the aqueous cleavage of the Si-Si bond of SiH(SiH3)2-SiH3 (a cluster model of silicon) by OH⁻, 6 further explicit waters, etchant at 1 mol/L, associative path; r2SCAN-D4/SMD//B3LYP-D4 (remark: this method missed its lab check); Gibbs energy barrier at 25 °C (largest rise from the reactants or any minimum reached first) 68.6 kJ/mol; log10 of the Eyring rate per bond in s⁻¹ (25 °C, 1 mol/L of etchant) 0.8
the aqueous cleavage of the B-O bond of [BF3-OSiH3]⁻ (a cluster model of borosilicate glass) by OH⁻, 3 further explicit waters, etchant at 1 mol/L, direct path with no adduct; ωB97M-V/C-PCM//B3LYP-D4 (remark: this method missed its lab check; continuum solvation is poor at so high a charge); Gibbs energy barrier at 25 °C (largest rise from the reactants or any minimum reached first) 201.7 kJ/mol; log10 of the Eyring rate per bond in s⁻¹ (25 °C, 1 mol/L of etchant) -22.5